{"compound": "ZnPt", "space_group": "P-6m2", "method": "PET-OMat-S (machine-learned potential)", "remark": "without LO-TO splitting", "highest zone-center phonon [cm-1]": 218}
{"compound": "CsCl-type CaCd", "method": "PET-OMAD-S (machine-learned potential)", "volume [Å³/atom]": 26.7}